DFT results

Within PET-MAD-S 1.6 (machine-learned potential), In2Al3As4P (I-4m2) (remark: without LO-TO splitting) is found to have a highest zone-center phonon frequency of 419 cm⁻¹.